Q: What does r2SCAN meta-GGA give for hexagonal lanthana (uniaxial strain ε = +1.5% along [1-100])?
A: The softest optical mode frequency at q = 0 (negative if unstable) is 101.5 cm⁻¹, the relative permittivity ε_r (electronic contribution, averaged over directions) is 4.452 and the static refractive index n(0) averaged over directions is 2.110.
In experiments on unstrained La2O3 (P-3m1), the electronic permittivity is 4 (refractive index squared) and the refractive index is 2.03 (at 589 nm, only one index listed).